Simulation summary

When the first transition state in the aqueous cleavage of the Si-O bond of Si(OH)F2-OH by HF2⁻ with NH4⁺ (3 further explicit waters, etchant at 1 mol/L, its parts already together, associative path; at this point: Si-F forms and H transfer) is calculated with B3LYP-D4/C-PCM, the Si–O distance to the leaving group is 1.620 Å, the imaginary-mode frequency ν$_i$ (magnitude) is 153 cm⁻¹, the d(Si–F) of the forming bond is 2.253 Å and the angle between the forming bond and the leaving-group bond is 85 deg.